According to LDA, ordered Ge1.5Sn1.5N4 in R3 has a computed Eg (direct) of 0.731 eV. At the HSE06@PBE level, ordered Ga0.5Al0.5As in P3m1 shows a computed Eg (direct) of 1.754 eV. According to HSE06@PBE, SiGe2N4 in I-42d (-1.5% biaxial strain in the (001) plane) has a computed Eg (direct) of 4.426 eV. According to GGA-PBEsol, K2CuAs in Cmcm has a computed Eg (direct) of 1.206 eV. According to GGA-PBE, ordered InP0.5As0.5 in P-4m2 (remark: doubtful: the gap is so narrow that the bands may be crossed or inverted) has a computed Eg (direct) of 0.143 eV. According to GGA-PBE, ordered Ge0.5Si0.5O2 in Cmmm (fixed SnSiO4 cell) has a computed Eg (direct) of 0.803 eV. When unstrained Al2SiO5 (kyanite, P-1) is measured, the band gap is 9.4 eV (300 K, normal-incidence specular reflectance). At the HSE06@PBE level, kyanite (Al2SiO5) ([001] axis strained uniaxially by -1.5%) shows a computed Eg (direct) of 7.931 eV. According to LDA, Ca2BiTaO6 in I4/m has a computed Eg (direct) of 2.299 eV. According to HSE06@PBE, a nanosheet of InGaSSe (in-plane strain: +0.5%, biaxial) has a computed Eg (direct) of 2.163 eV. According to HSE, Sc2AlN3 in P-3m1 (ε = +2.4% along [0001], all other strain components zero) has a computed Eg (direct) of 2.989 eV. At the HSE06@PBE level, anhydrite (calcium sulfate) (biaxially strained by -1.6% in the (001) plane) shows a computed Eg (direct) of 8.811 eV. At the GW (G₀W₀@PBE) level, BeCl2 in P-3m1 (+0.8% uniaxial strain along [1-100]) shows a computed Eg (direct) of 8.520 eV. According to GW (G₀W₀@PBEsol), W2Mo2STe7 in Pm has a computed Eg (direct) of 0.987 eV. According to GW (G₀W₀@PBE), NbW2ReS8 in Pmm2 ([001] axis strained uniaxially by +1.6%) has a computed Eg (direct) of 1.751 eV. At the HSE06@PBE level, MgZrCSe in P3m1 shows a computed Eg (direct) of 1.961 eV. At the PBE0@PBE level, ordered Si0.625Ge0.375 in P-43m (biaxially strained by -2.4% in the (111) plane) shows a computed Eg (direct) of 1.399 eV. When TiO2 (I41/amd) is measured, the smallest direct gap is 3.5 eV (anatase). At the HSEsol level, anatase (titanium dioxide) shows a computed Eg (direct) of 3.862 eV. According to GGA-PBEsol, Ga4Al2P5As in Pmm2 (-1% uniaxial strain along [010]) has a computed Eg (direct) of 1.383 eV. According to PBEsol+D3(BJ)-ATM, In3P2As in P3m1 has a computed Eg (direct) of 0.280 eV. According to HSE06+D3(BJ), SbP4TaO10 in Pc (-1.5% biaxial strain in the (010) plane) has a computed Eg (direct) of 2.566 eV. At the GW (G₀W₀@PBEsol) level, C5Si in P3m1 shows a computed Eg (direct) of 4.491 eV. According to HSE, Pb4Sn2Bi2O13 in Imm2 has a computed Eg (direct) of 2.491 eV. According to GW (G₀W₀@PBE), ordered Sn0.5Si0.5O2 in Cmmm has a computed Eg (direct) of 3.779 eV. At the HSE06@PBE level, GeSiN2O in P21 (biaxially strained by +0.75% in the (010) plane) shows a computed Eg (direct) of 5.292 eV. According to PBE0, HfSiO4 (hafnium silicate) in F-43m has a computed Eg (direct) of 7.103 eV. At the rVV10 level, WMoSTe3 in P3m1 ([1-100] axis strained uniaxially by +1.2%) (remark: doubtful: the gap is so narrow that the bands may be crossed or inverted) shows a computed Eg (direct) of 0.260 eV. At the HSE06@PBE level, Sn3Ge2SiN8 in Pm ([100] axis strained uniaxially by -0.75%) shows a computed Eg (direct) of 2.039 eV. According to HSE06@PBE, Na2H3CO4F in P21/m has a computed Eg (direct) of 7.208 eV. According to RPBE, MgCdSnGeO6 in R3 has a computed Eg (direct) of 1.732 eV. At the r²SCAN level, ordered Ge0.25Si0.75 in R3m shows a computed Eg (direct) of 1.468 eV. According to LDA, Al3P2As in P3m1 has a computed Eg (direct) of 2.397 eV. According to PBE+D3(BJ), ordered Ge0.5Si0.5C in P3m1 has a computed Eg (direct) of 3.071 eV.